| crystal | system | method | remark | Fermi level above the amorphous In2O3 VBM at which charge states +6 and +5 have equal formation energy [eV] | Fermi level above the amorphous In2O3 VBM at which charge states +5 and +4 have equal formation energy [eV] |
|---|---|---|---|---|---|
| substitutional N on an O site with added F near the amorphous HfO2/amorphous In2O3 interface | 5.5 Å into the amorphous In2O3 from interface 1 | TASK | one site in one model; one charge is only metastable; the glass itself may hold the carrier; includes a wider rearrangement of the stack; an unsure charge correction; its depth differs with its charge; the same calculation in HSE06 missed its lab check | 2.71 | -0.77 |